{"formula": "bare TiN(100)", "case": "reaction Ru(C6H6)(chd) → Ru(chd)* + C6H6* (Ru(C6H6)(chd) = (benzene)(1,3-cyclohexadiene)ruthenium) at a full inhibitor layer of bis(dimethylamino)dimethylsilane (bound by SiMe2(NMe2)2 → SiC4H12N* + C2H6N*; 1.1 per nm²), less one molecule per cell,, 1.78 nm² cell", "xc": "r2SCAN+rVV10", "remark": "not checked against measurements", "reaction energy from the separated reactants to the adsorbed products [eV]": -1.90}
{"formula": "Si(NMe2)4 adsorbed on bare Cu(111)", "case": "associative (non-dissociative) adsorption at 1.14 nm⁻²", "xc": "rev-vdW-DF2", "remark": "the same calculation in r2SCAN+rVV10 missed its lab check", "E_ads (negative for stable adsorption) [eV]": -0.82}
{"formula": "adsorbed Co(CO)₃(NO) on Co(0001)", "xc": "r2SCAN+rVV10//rev-vdW-DF2", "remark": "the same calculation in rev-vdW-DF2 missed its lab check on binding energies; a ligand is bound by another atom than usual; some starts fell apart, so it may be short-lived", "G_ads (harmonic), 10 Pa, 200 °C [eV]": -1.37, "G_ads (harmonic), 10 Pa, 300 °C [eV]": -1.05, "G_ads (harmonic), 10 Pa, 400 °C [eV]": -0.74}
{"formula": "TiSi₂", "sg": "#70", "case": "Ni(Ti), cell axes in order of increasing length a, b, c", "xc": "PBEsol + defect scattering theory", "remark": "not checked against measurements", "isotropic average of the dilute-limit defect resistivity per at.% [μΩ cm per at.%]": 41.0}
{"formula": "(201)[010] symmetric tilt grain boundary in θ-CuAl2", "xc": "RPBE", "remark": "not checked against measurements", "work of separation [J m⁻²]": 1.94}
{"formula": "the aqueous cleavage of the Ge-H bond of Ge(GeH3)(OH)2-H (a cluster model of germanium) by HF", "case": "3 further explicit waters, etchant at 1 mol/L, associative path", "xc": "ωB97M-V/SMD//B3LYP-D4", "remark": "this method missed its lab check; in ωB97M-V/SMD it lies below a neighboring minimum, so is no barrier from that side", "Gibbs energy change at 25 °C on going from the separated reactants to transition state 1 (Ge-F formation accompanied by 2 H transfers) [kJ mol⁻¹]": 55.4}
{"formula": "cyclo-[C(CH(CH₃)₂)CHCHC(CH₃)(O)CHCH] on Ru(101̄1)", "xc": "rev-vdW-DF2", "net atoms-in-molecules (AIM) charge of the adsorbate [e]": -0.90, "ΔWF on adsorption, 1.59 nm² per adsorbate [eV]": -0.76, "highest-frequency harmonic mode of the adsorbate [cm-1]": 3019}
{"formula": "MgO in the rock-salt structure with Be occupying 1 of the 16 Mg sites in the cell", "case": "coherent (111) epilayer on TiN substrate, SG Cm", "xc": "DFT-PBEsol", "remark": "not checked against measurements", "strain energy relative to the unstrained cell [meV per formula unit]": 0.1, "average in-plane stress (tensile positive) [GPa]": 0.6, "biaxial strain (positive = tensile) [%]": 0.17}
{"formula": "short-circuited metal-ferroelectric-metal stack of orthorhombic Pca2_1 ZrO₂(001) with SrO-terminated SrVO₃(001) on both sides", "case": "8 cation planes thick, cubic perovskite SrVO3 strained to fit the film, abrupt single-domain model, polarization counted from cubic fluorite", "xc": "PBEsol on r2SCAN+rVV10 geometries", "remark": "the same calculation in r2SCAN+rVV10 missed its lab check; the electrode is strained by up to 6.3%; sensitive to spin; includes any change in the interface's bonding", "n-type SBH difference between polarization states (away from minus toward the electrode) [eV]": -0.21}
{"formula": "Rh", "sg": "#225", "case": "[011] step on the (100) surface, not reconstructed, height of one monolayer", "xc": "RPBE on rescaled PBEsol geometries", "remark": "not checked against measurements; fitted to a few narrow terraces", "inverse-square step repulsion constant A (A/w² contribution to the step energy per length at separation w) [meV Å]": 119}
{"formula": "Al (single atom) / free-standing pristine 1L 1H-MoTe₂", "case": "adsorbed state, 63-atom supercell of the sheet", "xc": "HSE06+rVV10 on r2SCAN+rVV10 geometries", "HOMO energy referenced to vacuum at the atom-bearing face [eV]": -4.61, "energy of the lowest unoccupied state referenced to the atom-side vacuum level [eV]": -3.69}
{"formula": "baddeleyite-type HfO₂", "case": "Au(Hf), total magnetization (μB): 1 for q = -4, 0 for q = -5", "xc": "HISS", "remark": "it has rearranged away from the named sites; one charge is never the lowest (negative U); an unsure charge correction; the host also self-traps holes; such values missed their lab check", "FWHM at 0 K of the luminescence from hole capture by a centre of charge -5 [eV]": 0.46}
{"formula": "COOH adsorbed on Mo(110) precovered with 10.7 F per nm²", "case": "1.12 nm² cell", "xc": "rev-vdW-DF2", "remark": "the layer rearranges into a higher form than its reference, and a lower one may exist; the layer has a lower arrangement that the search missed", "net atoms-in-molecules (AIM) charge of the adsorbate [e]": -0.84, "Δφ on adsorption [eV]": 0.18, "highest-frequency harmonic mode of the adsorbate [cm-1]": 3524}
{"formula": "the gas-phase protolysis ScBr3 + HI → ScBr2I + HBr", "xc": "PBE0-D3(BJ)//ωB97X-D3(BJ)", "remark": "the same calculation in ωB97M-V missed its lab check on transition metals' reaction enthalpies", "ΔHr(T = 298 K) [kJ mol⁻¹]": 10.2}
{"formula": "β-Si3N4(0001) with 6.0 NH2 and 6.0 NH per nm²", "case": "band of the rock of CH2 bonded to C and Si (mixed with the bend of NH bonded to two Si; rock of CH2 bonded to two C; the lower in wavenumber of 2 such; one mode per cell) at the reacting site after the step N-H* + Si(nPr)Cl3 → N-Si(nPr)Cl2* + HCl, 1.5 nm² cell", "xc": "rev-vdW-DF2", "remark": "such values missed their lab check in r2SCAN+rVV10; the product may have lower forms; less sure, as it couples to atoms that were held", "ν̃_harm [cm-1]": 676}
{"formula": "a-In–Ga–Zn–O with cation ratio In:Ga:Zn = 5:1:3", "case": "O atom (neighbours Zn at 1.84 Å (which has 3 O), Zn at 2.01 Å (5 O), In at 2.18 Å (6 O), In at 2.22 Å (6 O); 3.13 Å from the defect) at an O vacancy (charge +2; the missing O was bonded to 1 Ga and 2 Zn; nearest metals Zn at 2.4 Å, Zn at 2.5 Å, Ga at 2.7 Å, In at 2.9 Å and Ga at 3.4 Å)", "xc": "r2SCAN with a full core hole", "remark": "such values missed their lab check; a learned potential made the glass", "O K-edge absorption onset shift relative to the same atom without the defect [eV]": -0.76, "shift in the center of gravity of the O K-edge absorption relative to the same atom without the defect [eV]": 0.09}